Q: What does r2SCAN give for potassium hexafluoroprotactinate(V) in R-3 (remark: with a line 83% as strong at 179 cm⁻¹)?
A: The phonon frequency ω of the strongest Raman-active mode with 120 < ω < 400 cm⁻¹ is 232 1/cm.

Task: estimate the r2SCAN result for strontium thioaluminate in I422 (window: 120 400).
Answer: phonon frequency ω of the strongest Raman-active mode with 120 < ω < 400 cm⁻¹ 372 1/cm, Raman scattering efficiency of the strongest peak in the 120–400 cm⁻¹ range 481.1 10⁻⁹ per cm and steradian, combined scattering efficiency of all Raman peaks from 120 to 400 cm⁻¹ (longitudinal optical phonons omitted) 770.2 10⁻⁹ per cm and steradian, contribution of the strongest Raman mode between 120 and 400 cm⁻¹ to the total peak area above 50 cm⁻¹ (without longitudinal optical modes) 59 % and maximum zone-center phonon frequency without the nonanalytic correction 518 1/cm